Calculated properties

At the r²SCAN+rVV10 level, a Cl atom (in BCl; bonded to B) of reacted BCl3 (split into BCl (on Ta) and 2 × Cl (on Ta)) on clean Ta(110) surface (adsorbate coverage of 0.81 per nm²) (remark: other products may be lower) shows a chlorine–boron bond length of 1.77 Å and a height relative to the topmost heavy atom of the surface before adsorption of 3.3 Å.